1. HgCdSSe in Pmm2: SevenNet-0 (machine-learned potential) (remark: without LO-TO splitting) highest zone-center phonon frequency 228 cm⁻¹